Calculated properties

Formula, System, Functional, "r(C-Y) at the TS, bond formed [angstrom]", "r(Si-F) at the TS, bond formed [angstrom]", "r(Si-C) at the TS, bond broken [angstrom]", "r(F-Y) at the TS, bond broken [angstrom]", Lower bound on the barrier's imaginary frequency along the reaction coordinate at the transition state [cm-1]
YF3(010) surface, "ligand transfer F* + Si(CH3)4 → CH3* + SiF(CH3)3, which hands CH3 to a top Y atom (originally bonded to 8 F), 1.66 nm² surface cell", r²SCAN+rVV10, 2.52, 1.78, 2.51, 2.44, 172